crystal	symmetry	case	method	remark	result
NbAuAl	P63/mmc	neutral Nb vacancy, 36-atom cell	DFT (PBEsol)	-	N(E) within ~0.4 eV of E_F 0.694 states/eV per atom
Rh9IrTi2	No. 123	neutral Ir vacancy (V_Ir), 48-site supercell, all Δμ = 0 relative to the elemental phases	HSE06 hybrid DFT	doubtful: it includes the strain energy of another functional's geometry	energy of formation 1.53 eV
Ba3SrCu2As2O2	Pm	-	r2SCAN meta-GGA	-	direction-averaged hole mass m_h (harmonic mean) 0.386 mₑ; Hill-averaged shear modulus G_H 30.34 GPa; Young's modulus (Voigt–Reuss–Hill average) 76.66 GPa; formation energy referenced to the P21/m phases of Ba2CuAsO and Sr2CuAsO 15.72 meV/atom; Poisson's ratio (Voigt–Reuss–Hill average) 0.263; isotropic aggregate V_P 4.091 km/s
Ag4Ti(100) slab	No. 87	16.1 Å thick film	r2SCAN+SOC	-	N(E) within ~0.2 eV of E_F 0.635 states/eV per atom
RhCo3Pt	R3m	(11-20) surface, 5.2 Å film	r2SCAN meta-GGA	-	total magnetic moment per atom 1.47 μB per atom
Cu3K2RbAs2	No. 166	neutral Rb vacancy (V_Rb), 32-site supercell, all Δμ = 0 relative to the elemental phases	AM05	doubtful: it includes the strain energy of another functional's geometry	energy of formation 1.45 eV
Al6Ni2Rh3Pt	No. 107	-	r2SCAN+rVV10	-	N(E) within ~0.4 eV of E_F 0.375 states/eV per atom; formation energy referenced to the P4/mmm phases of Rh2NiAl3 and Pt2NiAl3 -1.923 meV/atom
NbS	No. 156	Zr on the Nb site (Zr_Nb), 1/18 substitution	optB88-vdW	-	N(E) within ~0.4 eV of E_F 0.600 states/eV per atom
Cr3GaTiSe8	R3m	neutral Se interstitial, 26-atom cell	DFT-LDA	doubtful: the moment doesn't fit the electron count, so bands are partly filled on this k-mesh	total spin moment m_s of the cell 17.76 μ_B; largest single-site spin moment (m_max) 3.262 μ_B
PtTe(10-10) slab	No. 194	7.3 Å thick film	DFT (PBEsol)	-	vacuum work function 4.59 eV
MgBaO2(010) slab	No. 62	5.2 Å thick film	HISS	doubtful: it includes the strain energy of another functional's geometry	surface formation energy 1.30 J/m^2
Bi2La3S	No. 164	-	DFT (PBEsol)	-	N(E) within ~0.4 eV of E_F 0.386 states/eV per atom